First-principles data

r2SCAN predicts that Ge3Sb4 (Fd-3m) has a formation energy of 0.36 eV/atom.

PBEsol gives CaRh2B2 (Fddd) a formation energy of -0.61 eV/atom.

PBEsol predicts that Ba2AgAuAs2 (P-6m2, No. 187) has a formation energy of -0.88 eV/atom.

PET-OMAD-S (machine-learned potential) predicts that SnPb3SeTe3 (R3m, No. 160) has a formation energy of -0.39 eV/atom.

PBEsol predicts that ZrRuAg2 (I4/mmm, No. 139) has a formation energy of -0.14 eV/atom.

LDA predicts that CdGe2I6 (C2/m, No. 12) has a formation energy of -0.74 eV/atom.

SCAN gives YVO4 (I4_1/amd, No. 141) (remark: doubtful: it includes the strain energy of another functional's geometry) a formation energy of -3.38 eV/atom.

HSE06 gives CaLaYZn (I4/mmm, No. 139) a formation energy of -0.15 eV/atom.

HSE06 gives InCu2Ga3O6 (C2/m) a formation energy of -1.34 eV/atom.

MACE-MPA-0 (machine-learned potential) predicts that CsAuO (Cmcm, No. 63) (remark: doubtful: it relaxed to a cell whose proportions differ from the given one's by over 8%) has a formation energy of -0.90 eV/atom.

HSE06 gives Pd7Ga (Fm-3m, No. 225) a formation energy of -0.33 eV/atom.

r2SCAN+SOC gives Fr2Rb4IBr5 (C2/m) (remark: doubtful: it includes the strain energy of another functional's geometry) a formation energy of -2.02 eV/atom.

LDA predicts that Hg2Mn2S3Te (Pm, No. 6) has a formation energy of -0.17 eV/atom.

r2SCAN predicts that VNi2Si2 (I4/mmm, No. 139) has a formation energy of -0.42 eV/atom.

SevenNet-l3i5 (machine-learned potential) gives TiNbTaC3 (Imm2, No. 44) a formation energy of -0.74 eV/atom.

PET-OMat-S (machine-learned potential) gives GaAl2P3 (C2221) a formation energy of -0.56 eV/atom.

PET-MAD-S 1.6 (machine-learned potential) gives Hg3S2Se (Imm2, No. 44) a formation energy of -0.23 eV/atom.

r2SCAN+SOC gives Y2Pt3Zn (R-3m) a formation energy of -1.09 eV/atom.

PBEsol gives SbNO (P3_2, No. 145) (remark: doubtful: two programs disagree under PBEsol) a formation energy of -0.02 eV/atom.

r2SCAN predicts that NiIn4 (Pm-3m, No. 221) has a formation energy of -0.02 eV/atom.

vdW-DF2 predicts that CsRbGa2S4 (C2, No. 5) has a formation energy of -1.17 eV/atom.

rMS-RPBEl gives TiTaWAl (Pmmm, No. 47) a formation energy of -0.12 eV/atom.

optB88-vdW predicts that In2Ga3AlP6 (Pmm2, No. 25) (remark: doubtful: it includes the strain energy of another functional's geometry) has a formation energy of -0.38 eV/atom.

r2SCAN+D3(BJ) predicts that NaGaSbH (P3m1, No. 156) (remark: doubtful: it includes the strain energy of another functional's geometry) has a formation energy of -0.31 eV/atom.